WC gives a (100)-cut slab of WRh2Cu (t_film ≈ 8 Å, surface ∥ parent {110}_tet) an average DOS within approximately ±0.2 eV of the Fermi level of 1.041 states/eV per atom.
r2SCAN+SOC gives CaPt3P (I4mm) an average DOS within approximately ±0.2 eV of the Fermi level of 0.553 states/eV per atom.
DFT-PBEsol gives the (10-10) surface of Y3RhIn2Al3 (P-62m) (6.2 Å film) (remark: doubtful) an average DOS within approximately ±0.2 eV of the Fermi level of 1.005 states/eV per atom.
DFT (r2SCAN) predicts that SrLaGe4 (#119) has an average DOS within approximately ±0.2 eV of the Fermi level of 0.360 states/eV per atom.
r2SCAN+rVV10+SOC gives an atomically thin sheet of nickel monotelluride (#160) (2 ML) an average DOS within approximately ±0.2 eV of the Fermi level of 0.732 states/eV per atom.
DFT-PBEsol predicts that a (110)-cut slab of TiAu2Al (about 9 Å thick, with thallium in place of the outermost aluminum) has an average DOS within approximately ±0.2 eV of the Fermi level of 0.715 states/eV per atom.
DFT-PBEsol gives a PdCu2Sn2(11-20) slab (#187) (thickness t = 6.6 Å) an average DOS within approximately ±0.2 eV of the Fermi level of 0.461 states/eV per atom.
DFT-PBEsol predicts that an Ag8In(001) slab (#139) (thickness t = 6.2 Å) (remark: doubtful) has an average DOS within approximately ±0.2 eV of the Fermi level of 0.281 states/eV per atom.
DFT-PBEsol predicts that a Pd2Sn3(0001) slab (#194) (thickness t = 19.5 Å) has an average DOS within approximately ±0.2 eV of the Fermi level of 0.437 states/eV per atom.
hybrid DFT (HSE06) predicts that an Ir8Pt(100) slab (#139) (thickness t = 16.3 Å) has an average DOS within approximately ±0.2 eV of the Fermi level of 0.819 states/eV per atom.
DFT (r2SCAN) gives a Pd4AuSn(100) slab (#12) (thickness t = 16.7 Å) an average DOS within approximately ±0.2 eV of the Fermi level of 0.435 states/eV per atom.
DFT-PBEsol gives AuSn5Sb4 (#139) an average DOS within approximately ±0.2 eV of the Fermi level of 0.539 states/eV per atom.
WC gives a Ru3Ir(100) slab (#59) (thickness t = 8.5 Å) an average DOS within approximately ±0.2 eV of the Fermi level of 1.139 states/eV per atom.
r2SCAN+SOC predicts that SrAuCuGe2 (#119) has an average DOS within approximately ±0.2 eV of the Fermi level of 0.310 states/eV per atom.
r2SCAN+SOC gives the (110) surface of VIr2Zn (P4/mmm) (9.9 Å film) an average DOS within approximately ±0.2 eV of the Fermi level of 0.645 states/eV per atom.
HISS predicts that a Ni2AgCuIn8(110) slab (#89) (thickness t = 13.9 Å) has an average DOS within approximately ±0.2 eV of the Fermi level of 0.368 states/eV per atom.